Calculations on a (001)-oriented YTaRhIrSb2 surface in I2_12_12_1, no. 24 with r2SCAN meta-GGA yield a surface energy per unit area of 1.59 J m-2.

With r2SCAN meta-GGA, we obtain for a (10-10)-oriented ZnPCl surface in P6_3/mmc, no. 194 (remark: may be polar) a surface energy per unit area of 0.23 J m-2.

With r2SCAN+rVV10, we obtain for a (010)-oriented Sn3SbTe2 surface in Immm, no. 71 a surface energy per unit area of 0.42 J m-2.

With r2SCAN+rVV10, we obtain for a (110)-oriented Cs2GaSb2 surface in Pnma, no. 62 a surface energy per unit area of 0.34 J m-2.

With r2SCAN+rVV10, we obtain for a (102)-oriented Be2SeS surface in I-42d, no. 122 a surface energy per unit area of 0.78 J m-2.

Calculations on a (12-32)-oriented CsGeH3 surface in R3m, no. 160 with r2SCAN+rVV10 yield a surface energy per unit area of 0.20 J m-2.

With r2SCAN+rVV10, we obtain for the (210) surface of Sr2Sn in Pnma a surface energy per unit area of 0.72 J m-2.

With r2SCAN meta-GGA, we obtain for a (10-10)-oriented LaAlTeO6 surface in P312, no. 149 a surface energy per unit area of 1.30 J m-2.

Calculations on a (20-21)-oriented LuCuO2 surface in P6_3/mmc, no. 194 with r2SCAN meta-GGA (remark: may be polar) yield a surface energy per unit area of 1.10 J m-2.

Calculations on a (11-20)-oriented Cd5Te4S surface in R3m, no. 160 with r2SCAN+rVV10 yield a surface energy per unit area of 0.35 J m-2.

Calculations on the (01-12) surface of calcite-type ScBO3 in R-3c with r2SCAN meta-GGA yield a surface energy per unit area of 1.13 J m-2.

Calculations on the (101) surface of Ag2Ti2VO6(PO4) in Pna21 with r2SCAN+rVV10 (remark: perhaps lowered by a distortion) yield a surface energy per unit area of 1.06 J m-2.

With DFT (PBEsol), we obtain for a (031)-oriented Zr3Os2AuSb3 surface in Imm2, no. 44 (remark: may be polar) a surface energy per unit area of 1.60 J m-2.

With r2SCAN+U, we obtain for a (113)-oriented Sr6PbFe4O10Br4Cl2 surface in P-4m2, no. 115 a surface energy per unit area of 0.69 J m-2.

With r2SCAN+rVV10, we obtain for a (920)-oriented Zn6Ga2Sb4Te5 surface in P2_1, no. 4 (remark: may be polar) a surface energy per unit area of 0.55 J m-2.

With r2SCAN meta-GGA, we obtain for a (100)-oriented Sr3Mg2CdZn3Sb6 surface in P2/m, no. 10 a surface energy per unit area of 0.41 J m-2.

Calculations on a (021)-oriented Tl2Sn2S5 surface in C2/c, no. 15 with r2SCAN+rVV10 yield a surface energy per unit area of 0.34 J m-2.

With r2SCAN meta-GGA, we obtain for a (311)-oriented TiNiZn2 surface in F-43m, no. 216 (non-spin-polarized) a surface energy per unit area of 1.92 J m-2.

With r2SCAN meta-GGA, we obtain for a (10-14)-oriented Mn4FeTe5 surface in R-3m, no. 166 (remark: perhaps lowered by a distortion) a surface energy per unit area of 0.45 J m-2.

With r2SCAN meta-GGA, we obtain for a (0001)-oriented SrLaY3Ge3O13 surface in P6_3, no. 173 (remark: may be polar) a surface energy per unit area of 1.65 J m-2.

Calculations on a (001)-oriented YSiHBrF3 surface in Pm, no. 6 with r2SCAN meta-GGA yield a surface energy per unit area of 0.05 J m-2.

Calculations on a (100)-oriented ZnSb2O4 surface in P4_2/mbc, no. 135 with r2SCAN meta-GGA yield a surface energy per unit area of 0.37 J m-2.

Calculations on a (110)-oriented NaGeNbO5 surface in P2_1/c, no. 14 with r2SCAN+rVV10 (remark: perhaps lowered by a distortion) yield a surface energy per unit area of 1.12 J m-2.

With r2SCAN+rVV10, we obtain for a (100)-oriented RbKPdP2 surface in Cmcm, no. 63 a surface energy per unit area of 0.54 J m-2.

Calculations on a (102)-oriented Ti2Pt2AlSb surface in I-42d, no. 122 with DFT (PBEsol) yield a surface energy per unit area of 1.89 J m-2.

With r2SCAN meta-GGA, we obtain for a (110)-oriented ScV4C4H surface in I4/m, no. 87 a surface energy per unit area of 2.02 J m-2.

Calculations on a (130)-oriented FeTlAlH6 surface in C2/m, no. 12 (non-spin-polarized) with r2SCAN+rVV10 (remark: may be polar) yield a surface energy per unit area of 0.26 J m-2.

Calculations on a (101)-oriented Ca2NbO4 surface in Pbam, no. 55 with r2SCAN meta-GGA yield a surface energy per unit area of 0.96 J m-2.

Calculations on a (10-16)-oriented SnSeS surface in P-3m1, no. 164 with r2SCAN+rVV10 yield a surface energy per unit area of 0.35 J m-2.

Calculations on a (40-1)-oriented Ge5P6 surface in C2/m, no. 12 with r2SCAN meta-GGA (remark: may be polar) yield a surface energy per unit area of 0.09 J m-2.

With r2SCAN meta-GGA, we obtain for a (011)-oriented MgThSe3 surface in Cmcm, no. 63 a surface energy per unit area of 0.58 J m-2.

Calculations on a (01-15)-oriented MgWC2 surface in R-3m, no. 166 with r2SCAN meta-GGA yield a surface energy per unit area of 1.40 J m-2.